compound  space group  system  theory  remark  result
bismuth(III) telluride  R-3m  neutral vacant Bi site (Va<sub>Bi</sub>), 35-atom cell  PBE+D3(BJ)  doubtful: the moment doesn't fit the electron count, so bands are partly filled on this k-mesh  total magnetic moment per cell 0.707 μB; largest single-site spin moment (m<sub>max</sub>) 0.076 μB
ordered Ge<sub>1.5</sub>Si<sub>1.5</sub>N<sub>4</sub>  C2  In-on-Si substitution (In<sub>Si</sub>) (site 1 of 2), 1 in 6  GGA-PBE  -  total magnetic moment per cell 1 μB; largest single-site spin moment (m<sub>max</sub>) 0.097 μB
ordered In<sub>0.4</sub>Ga<sub>0.2</sub>Al<sub>0.4</sub>N  R3m  Pb-on-In substitution (Pb<sub>In</sub>) (site 2 of 2), 1 in 6  GGA-PBE  doubtful  total magnetic moment per cell 0.000 μB; largest single-site spin moment (m<sub>max</sub>) 0.000 μB
CdZn<sub>2</sub>Se<sub>3</sub>  P3m1  neutral vacant Cd site (Va<sub>Cd</sub>) (site 1 of 2), 48-atom cell  PBE+D3(BJ)  doubtful  total magnetic moment per cell 0.008 μB
CdZn<sub>2</sub>O<sub>3</sub>  R3  N-on-O substitution (N<sub>O</sub>) (site 2 of 4), 4.17% N  mBJ  -  total magnetic moment per cell 1 μB; largest single-site spin moment (m<sub>max</sub>) 0.474 μB
Cd3SSeTe  P3m1  Ga substituting for Cd (site 6 of 6), 1 in 18  GGA-PBEsol  doubtful: the moment doesn't fit the electron count, so bands are partly filled on this k-mesh  total magnetic moment per cell 0.556 μB; largest single-site spin moment (m<sub>max</sub>) 0.090 μB
rutile TiO2  P42/mnm  neutral N interstitial, 24-atom cell  GGA-PBE  -  total magnetic moment per cell 1 μB; largest single-site spin moment (m<sub>max</sub>) 0.409 μB
sodium ferrite  C2/m  Ag-on-Na substitution (Ag<sub>Na</sub>), 1 in 8  GGA-PBEsol  -  total magnetic moment per cell 0.003 μB; largest single-site spin moment (m<sub>max</sub>) 3.907 μB
α-silicon nitride  P31c  C-on-N substitution (C<sub>N</sub>) (site 4 of 4), 1 in 16  GGA-PBEsol  doubtful  total magnetic moment per cell 1 μB
GaAl3P2As2  P1  Ti substituting for Al (next to 1 As and 3 P), 1 in 12  GGA-PBEsol  -  total magnetic moment per cell 0.999 μB; largest single-site spin moment (m<sub>max</sub>) 0.716 μB
vacancy-ordered double perovskite Rb2SnCl6  Fm-3m  neutral Rb vacancy, 36-atom cell  GGA-PBEsol  -  total magnetic moment per cell 0.991 μB; largest single-site spin moment (m<sub>max</sub>) 0.034 μB
ordered Ge<sub>0.625</sub>Si<sub>0.375</sub>  P3m1  neutral H in an interstitial position (H<sub>i</sub>), 32-atom cell  MS2  doubtful  total magnetic moment per cell 0.000 μB; largest single-site spin moment (m<sub>max</sub>) 0.000 μB
Al<sub>2</sub>NP  P3m1  neutral vacant P site (Va<sub>P</sub>), under -2% of biaxial strain in the (0001) plane (on the ordered crystal's own axes), 36-atom cell  PW91  -  total magnetic moment per cell 1.044 μB; largest single-site spin moment (m<sub>max</sub>) 0.457 μB
ordered Hf<sub>0.75</sub>Zr<sub>0.25</sub>Se<sub>2</sub>  P2/m  Sb-on-Se substitution (Sb<sub>Se</sub>) (site 3 of 4), 1 in 16  PBE+D3(BJ)  doubtful  total magnetic moment per cell 0.463 μB; largest single-site spin moment (m<sub>max</sub>) 0.086 μB
ordered Ge<sub>0.5</sub>Si<sub>2.5</sub>N<sub>4</sub>  Pm  neutral vacant N site (Va<sub>N</sub>) (site 8 of 8), 28-atom cell  DFT-LDA  doubtful  total magnetic moment per cell 0.458 μB; largest single-site spin moment (m<sub>max</sub>) 0.201 μB
Zn<sub>6</sub>S<sub>2</sub>Se<sub>3</sub>Te  P3m1  Sb-on-Se substitution (Sb<sub>Se</sub>) (site 1 of 3), 1 in 9  DFT-LDA  doubtful  total magnetic moment per cell 0.243 μB; largest single-site spin moment (m<sub>max</sub>) 0.099 μB